Simulation summary

Compound & Symmetry & Functional & Remark & Excess enthalpy over a mechanical mixture of C2/m InAlO$_{3}$ and C2/m InGaO$_{3}$ [meV atom⁻¹] \\
\hline
In$_2$AlGaO$_6$ & No. 8 & DFT (PBEsol) & doubtful: it includes the strain energy of another functional's geometry & 3.688 \\